Pb5SSeTe3 [R3m] / DFT-PBEsol / volume: 39.8 Å³/atom
Zr2VAlN2 [Imm2, orthorhombic] / DFT-PBEsol (remark: doubtful: the average over energy may be far from the value at the Fermi level itself, and can even change the other way) / density of states within about 0.2 eV of the Fermi level: 0.643 states/eV per atom
ordered CdBe2S1.5Se1.5 [P3m1, trigonal] / hybrid DFT (HSE06) / calculated band gap: 3.12 eV
Sc2PdAl6 [P-3m1, trigonal] / DFT-PBEsol / lowest optical phonon at the zone centre (negative if imaginary): 100.4 cm⁻¹
KTlO2 [P63/mmc, hexagonal], cell parameters taken from KInO2 / DFT-PBEsol (remark: doubtful) / mean electronic relative permittivity: 4.752 / long-wavelength refractive index (mean over directions): 2.180
zinc blende Si0.5Ge0.5, pressurized to 1.5 GPa / AM05 / calculated band gap: 0.50 eV; vs experiment: Si0.5Ge0.5 (alloy, amorphous): optical gap = 1.43 eV (film, hydrogenated a-Si,Ge:H, about 50 at.% Ge, magnetron sputtered, Tauc plot)
ε-tetramanganese nitride, uniaxial strain ε = +1% along [001] / DFT (r2SCAN) / net magnetic moment: 2.81 μB/atom; vs experiment: unstrained Mn4N (Pm-3m): saturation moment per atom = 0.2 μB
Sr2GaO4 [I4/mmm, tetragonal], cell parameters taken from Sr2AlO4 / SevenNet-0 (machine-learned potential) (remark: without LO-TO splitting) / highest zone-center phonon frequency: 651 cm-1
CoSi [Pnma] / MACE-MPA-0 (machine-learned potential) / volume: 11.6 Å³/atom
ordered CaSe0.5Te0.5 [R-3m, rhombohedral] / DFT-PBEsol / formation energy: -1.84 eV/atom
Rh3Sn [P63/mmc, hexagonal] / rSCAN / volume: 15.1 Å³/atom
GaAl2BAs4 [P3m1, trigonal] / PET-OMAD-S (machine-learned potential) (remark: without LO-TO splitting) / highest zone-center phonon frequency: 603 cm-1
HfSiC2 [P63mc, hexagonal], pressurized to 2.5 GPa / PET-MAD-S 1.6 (machine-learned potential) / mean lattice thermal conductivity at 300 K: 41.17 W/(m K) / lattice thermal conductivity across the c axis at 300 K: 48.12 W/(m K) / lattice thermal conductivity along the c axis at 300 K: 27.28 W/(m K) / mean lattice thermal conductivity at 300 K with a single isotope of each element: 42.50 W/(m K)
Ti2AuB2 [Cmmm, orthorhombic] / DFT (r2SCAN) / volume: 11.8 Å³/atom
Ta3ZrW2 [P4/mmm, tetragonal], uniaxial strain ε = +2% along [001] / rev-vdW-DF2 / density of states within about 0.2 eV of the Fermi level: 0.963 states/eV per atom
ZnSnF6 [R-3], -3% biaxial strain in the (0001) plane / DFT-PBEsol / calculated band gap: 3.77 eV